First-principles data

At the r2SCAN+rVV10 level, PbHgO2 in R-3m shows a V/N of 20.2 Å³/atom.
At the PBEsol level, tetragonal TlInSe$_{2}$ in I4/mcm, tetragonal shows a formation enthalpy of -0.49 eV atom⁻¹.
According to r2SCAN, Zr$_{2}$Co in I4/mcm, tetragonal (non-spin-polarized) has a shear modulus of elasticity of 22 GPa and a Young's modulus of 62 GPa.
According to the learned potential PET-OMATPES, at its own relaxed structure and not DFT's, Rb$_{2}$Co$_{3}$S$_{2}$O$_{10}$ in P$\bar{3}$m1, trigonal has a MLIP-relaxed volume of 20.41 Å³/atom, a MLFF formation energy at the MLFF-optimized geometry of -1.472 eV atom⁻¹ and an E$_{hull}$ (ML potential only, no DFT relaxation) of 158 meV atom⁻¹.
According to r2SCAN+U, Fe$_{2}$Mo$_{3}$O$_{12}$ in R32, rhombohedral has a formation enthalpy of -1.82 eV atom⁻¹. Measurements on Fe2Mo3O12 (P21/c) find a formation enthalpy of -2937 kJ/mol.
According to r2SCAN+rVV10, AgBaYTe$_{3}$ in Cmcm, orthorhombic has a shear modulus of elasticity of 21 GPa and a Young's modulus of 53 GPa.
At the HSE06+D3 level, AsTeCl in P6$_{3}$mc, hexagonal shows a net spin moment of 0.00 μ_B/atom.
According to r2SCAN, SrIr$_{2}$In$_{3}$ in P6/mmm, hexagonal (non-spin-polarized) has a crystal density of 10.35 g/cm^3, a cohesive energy of 4.24 eV atom⁻¹ and an electronic DOS g(E$_{F}$) of 0.68 per eV per atom.